DFT results

amorphous Ga-Zn mixed oxide with a molar Ga-to-Zn ratio of 1:2, Ga atom (with a share of the trapped electrons; neighbours O at 1.91, 1.98, 2.05 and 2.27 Å; nearest metal Ga at 2.56 Å; 1.57 Å from the defect) at an O vacancy (charge 0; the missing O was bonded to 2 Ga and 1 Zn; nearest metals Ga at 1.6 Å, Ga at 1.6 Å, Zn at 2.9 Å, Zn at 3.4 Å and Zn at 3.4 Å); HSE06 on r2SCAN geometries (remark: such values missed their lab check; a learned potential made the glass; includes a lasting rearrangement of the glass); C_Q (e²qQ/h) of ⁷¹Ga -22.4 MHz; ηQ 0.75
a-InGaZnO₄ (cooling rate 3 K/ps), Ga atom (bonded to 4 O; 2.34 Å from the defect) at interstitial H (charge +1; as a hydroxyl; nearest metals Ga at 2.3 Å, In at 2.5 Å, In at 2.8 Å, In at 3.1 Å and Zn at 3.2 Å); DFT (r2SCAN) (remark: such values missed their lab check; a learned potential made the glass); C_Q (e²qQ/h) of ⁷¹Ga 16.0 MHz; ηQ 0.48
amorphous Ga-Zn mixed oxide with a molar Ga-to-Zn ratio of 1:1, Ga atom (bonded to 5 O; 3.78 Å from the defect) at an O vacancy (charge +2; the missing O was bonded to 1 Ga and 3 Zn; nearest metals Ga at 2.5 Å, Zn at 2.6 Å, Zn at 2.7 Å, Zn at 2.8 Å and Ga at 3.6 Å); DFT (r2SCAN) (remark: such values missed their lab check; a learned potential made the glass; includes a lasting rearrangement of the glass); C_Q (e²qQ/h) of ⁷¹Ga 13.1 MHz; ηQ 0.53
amorphous In-Ga-Zn oxide (In:Ga:Zn = 2:1:2), Ga atom (with a share of the trapped electrons; neighbours O at 1.87, 1.87 and 1.97 Å; nearest metal Zn at 2.55 Å; 1.53 Å from the defect) at an O vacancy (charge 0; the missing O was bonded to 1 In, 1 Ga and 1 Zn; nearest metals Ga at 1.5 Å, Zn at 1.6 Å, In at 2.2 Å, Zn at 3.3 Å and Zn at 3.4 Å); DFT (r2SCAN) (remark: such values missed their lab check; a learned potential made the glass); C_Q (e²qQ/h) of ⁷¹Ga 14.1 MHz; ηQ 0.34
non-crystalline Ga₂O₃, Ga atom (bonded to 4 O; 3.67 Å from the defect) at an O vacancy holding one H (charge +1; as H on metal; the missing O was bonded to 4 Ga; nearest metals Ga at 1.8 Å, Ga at 2.1 Å, Ga at 2.2 Å, Ga at 2.3 Å and Ga at 3.4 Å); HSE06 on r2SCAN geometries (remark: such values missed their lab check; a learned potential made the glass); C_Q (e²qQ/h) of ⁷¹Ga 16.7 MHz
amorphous In-Ga-Zn oxide (In:Ga:Zn = 2:2:1), Ga atom (bonded to 4 O; 2.69 Å from the defect) at interstitial H (charge +1; as a hydroxyl; nearest metals Ga at 2.4 Å, In at 2.5 Å, Ga at 2.7 Å, Ga at 2.8 Å and In at 3.2 Å); HSE06 on r2SCAN geometries (remark: such values missed their lab check; a learned potential made the glass); C_Q (e²qQ/h) of ⁷¹Ga 12.3 MHz
amorphous 1:2:1 indium-gallium-zinc oxide, Ga atom (bonded to 4 O at 1.81 to 1.88 Å), defect-free, quenched sample 2; r2SCAN with semicore states (remark: such values missed their lab check; a learned potential made the glass); C_Q (e²qQ/h) of ⁷¹Ga 18.6 MHz
amorphous In-Ga mixed oxide with a molar In-to-Ga ratio of 1:1, Ga atom (bonded to 4 O at 1.82 to 1.87 Å) (the 3rd highest in coupling of 3 such), defect-free, quenched sample 4; HSE06 on r2SCAN geometries (remark: such values missed their lab check; a learned potential made the glass); C_Q (e²qQ/h) of ⁷¹Ga 15.2 MHz
amorphous In-Ga mixed oxide with a molar In-to-Ga ratio of 2:1, Ga atom (bonded to 4 O; 3.25 Å from the defect) at interstitial H (charge -1; as H on metal; nearest metals In at 1.9 Å, In at 2.0 Å, In at 2.4 Å, Ga at 2.7 Å and Ga at 3.2 Å); DFT (r2SCAN) (remark: such values missed their lab check; a learned potential made the glass; usually not the lowest form at this charge; the sign means little, as η is near 1); C_Q (e²qQ/h) of ⁷¹Ga 8.8 MHz; ηQ 0.94
amorphous 1:3:2 indium-gallium-zinc oxide, Ga atom (bonded to 4 O; 2.73 Å from the defect) at interstitial H (charge -1; as a hydroxyl; nearest metals Zn at 2.6 Å, Ga at 2.6 Å, Ga at 2.7 Å, In at 3.3 Å and In at 3.3 Å); DFT (r2SCAN) (remark: such values missed their lab check; a learned potential made the glass; metals trap two of the electrons, and in HSE06 such forms are almost never as stable as charge +1; the sign means little, as η is near 1); C_Q (e²qQ/h) of ⁷¹Ga 18.4 MHz; ηQ 0.97
amorphous 3:1:2 indium-gallium-zinc oxide, Ga atom (bonded to 4 O at 1.81 to 1.88 Å) (the lower in coupling of 2 such), defect-free, quenched sample 7; HSE06 on r2SCAN geometries (remark: such values missed their lab check; a learned potential made the glass); C_Q (e²qQ/h) of ⁷¹Ga 11.9 MHz
amorphous In-Ga mixed oxide with a molar In-to-Ga ratio of 3:1, Ga atom (bonded to 4 O at 1.78 to 1.91 Å), defect-free, quenched sample 2; LAK on r2SCAN geometries (remark: such values missed their lab check; a learned potential made the glass); C_Q (e²qQ/h) of ⁷¹Ga -18.9 MHz
amorphous In-Ga mixed oxide with a molar In-to-Ga ratio of 1:2, Ga atom (bonded to 5 O; to 4 O without the defect; 3.83 Å from the defect) at interstitial H (charge -1; as a hydroxyl; nearest metals Ga at 2.5 Å, In at 2.6 Å, Ga at 2.7 Å, In at 2.7 Å and In at 3.5 Å); DFT (r2SCAN) (remark: such values missed their lab check; a learned potential made the glass; metals trap two of the electrons, and in HSE06 such forms are almost never as stable as charge +1; includes a lasting rearrangement of the glass); C_Q (e²qQ/h) of ⁷¹Ga 11.3 MHz; ηQ 0.20
amorphous 2:3:1 indium-gallium-zinc oxide, Ga atom (bonded to 4 O; 3.25 Å from the defect) at interstitial H (charge -1; as H on metal; nearest metals Ga at 1.8 Å, In at 2.0 Å, Ga at 2.8 Å, Ga at 3.0 Å and Ga at 3.2 Å); DFT (r2SCAN) (remark: such values missed their lab check; a learned potential made the glass; usually not the lowest form at this charge); C_Q (e²qQ/h) of ⁷¹Ga -11.6 MHz; ηQ 0.51
amorphous 1:1:2 indium-gallium-zinc oxide, Ga atom (with a share of the trapped electrons; neighbours O at 1.87, 1.90 and 1.93 Å; nearest metal Zn at 2.53 Å; 1.55 Å from the defect) at an O vacancy (charge 0; the missing O was bonded to 1 Ga and 2 Zn; nearest metals Ga at 1.5 Å, Zn at 1.6 Å, Zn at 1.7 Å, Zn at 3.2 Å and Ga at 3.3 Å); HSE06 on r2SCAN geometries (remark: such values missed their lab check; a learned potential made the glass); C_Q (e²qQ/h) of ⁷¹Ga -7.3 MHz; ηQ 0.41
amorphous 2:1:1 indium-gallium-zinc oxide, Ga atom (bonded to 5 O; to 4 O without the defect; 3.85 Å from the defect) at interstitial H (charge +1; as a hydroxyl; nearest metals Ga at 2.3 Å, In at 2.4 Å, Ga at 2.5 Å, Ga at 2.8 Å and In at 3.0 Å); HSE06 on r2SCAN geometries (remark: such values missed their lab check; a learned potential made the glass); C_Q (e²qQ/h) of ⁷¹Ga -29.4 MHz
amorphous 5:1:3 indium-gallium-zinc oxide, Ga atom (with a share of the trapped electrons; neighbours O at 1.86, 1.91 and 1.94 Å; nearest metal Zn at 2.38 Å; 1.71 Å from the defect) at an O vacancy (charge 0; the missing O was bonded to 2 In, 1 Ga and 1 Zn; nearest metals Ga at 1.7 Å, Zn at 1.7 Å, In at 2.5 Å, In at 3.0 Å and Ga at 3.5 Å); LAK on r2SCAN geometries (remark: such values missed their lab check; a learned potential made the glass); C_Q (e²qQ/h) of ⁷¹Ga -27.7 MHz; ηQ 0.40
amorphous In-Ga mixed oxide with a molar In-to-Ga ratio of 1:5, Ga atom (bonded to 4 O; to 5 O without the defect; 2.22 Å from the defect) at an O vacancy holding one H (charge +1; as H on metal; the missing O was bonded to 3 Ga; nearest metals Ga at 2.0 Å, Ga at 2.2 Å, Ga at 2.7 Å, Ga at 3.0 Å and Ga at 3.3 Å); HSE06 on r2SCAN geometries (remark: such values missed their lab check; a learned potential made the glass; includes a lasting rearrangement of the glass); C_Q (e²qQ/h) of ⁷¹Ga -26.2 MHz
amorphous Ga-Zn mixed oxide with a molar Ga-to-Zn ratio of 5:1, Ga atom (bonded to 5 O at 1.86 to 2.07 Å), defect-free, quenched sample 2; LAK on r2SCAN geometries (remark: such values missed their lab check; a learned potential made the glass); C_Q (e²qQ/h) of ⁷¹Ga -17.5 MHz
amorphous Ga-Zn mixed oxide with a molar Ga-to-Zn ratio of 2:1, Ga atom (bonded to 5 O; to 4 O without the defect; 2.21 Å from the defect) at an O vacancy holding one H (charge -1; as H on metal; the missing O was bonded to 2 Ga and 1 Zn; nearest metals Ga at 1.4 Å, Zn at 1.5 Å, Ga at 2.1 Å, Zn at 3.1 Å and Ga at 3.3 Å); LAK on r2SCAN geometries (remark: such values missed their lab check; a learned potential made the glass; metals trap two of the electrons, and in HSE06 such forms are almost never as stable as charge +1); C_Q (e²qQ/h) of ⁷¹Ga -16.6 MHz
amorphous 1:4:1 indium-gallium-zinc oxide, Ga atom (bonded to 5 O; to 4 O without the defect; 3.40 Å from the defect) at interstitial H (charge -1; as H on metal; nearest metals Ga at 1.6 Å, Ga at 2.5 Å, In at 2.7 Å, Ga at 2.9 Å and Ga at 3.4 Å); HSE06 on r2SCAN geometries (remark: such values missed their lab check; a learned potential made the glass; usually not the lowest form at this charge); C_Q (e²qQ/h) of ⁷¹Ga 12.7 MHz
amorphous 4:1:1 indium-gallium-zinc oxide, Ga atom (bonded to 5 O; 3.93 Å from the defect) at interstitial H (charge -1; as a hydroxyl; nearest metals In at 2.4 Å, In at 2.5 Å, In at 2.8 Å, In at 2.9 Å and In at 2.9 Å); DFT (r2SCAN) (remark: such values missed their lab check; a learned potential made the glass; it may ionize in a larger cell; metals trap two of the electrons, and in HSE06 such forms are almost never as stable as charge +1; includes a lasting rearrangement of the glass; the sign means little, as η is near 1); C_Q (e²qQ/h) of ⁷¹Ga -16.2 MHz; ηQ 0.91
amorphous 3:1:1 indium-gallium-zinc oxide, Ga atom (bonded to 4 O at 1.83 to 1.93 Å), defect-free, quenched sample 1; LAK on r2SCAN geometries (remark: such values missed their lab check; a learned potential made the glass); C_Q (e²qQ/h) of ⁷¹Ga -17.0 MHz
amorphous In-Ga-Zn oxide (In:Ga:Zn = 3:2:1), Ga atom (bonded to 4 O; 3.58 Å from the defect) at an O vacancy holding one H (charge -1; as H on metal; the missing O was bonded to 2 In and 2 Ga; nearest metals In at 2.0 Å, In at 2.3 Å, Ga at 2.3 Å, Ga at 2.3 Å and In at 2.9 Å); HSE06 on r2SCAN geometries (remark: such values missed their lab check; a learned potential made the glass; it may ionize in a larger cell; metals trap two of the electrons, and in HSE06 such forms are almost never as stable as charge +1); C_Q (e²qQ/h) of ⁷¹Ga 25.7 MHz
amorphous In-Ga-Zn oxide (In:Ga:Zn = 1:1:4), Ga atom (bonded to 4 O; 3.34 Å from the defect) at interstitial H (charge -1; as H on metal; nearest metals Ga at 1.6 Å, Zn at 2.6 Å, Zn at 2.9 Å, Zn at 3.0 Å and Zn at 3.0 Å); DFT (r2SCAN) (remark: such values missed their lab check; a learned potential made the glass; usually not the lowest form at this charge); C_Q (e²qQ/h) of ⁷¹Ga -8.8 MHz; ηQ 0.68
amorphous 4:2:3 indium-gallium-zinc oxide, Ga atom (bonded to 4 O; 2.86 Å from the defect) at interstitial H (charge -1; as H on metal; nearest metals In at 1.9 Å, In at 1.9 Å, Ga at 2.8 Å, Ga at 2.9 Å and In at 3.2 Å); DFT (r2SCAN) (remark: such values missed their lab check; a learned potential made the glass; usually not the lowest form at this charge); C_Q (e²qQ/h) of ⁷¹Ga -16.3 MHz; ηQ 0.62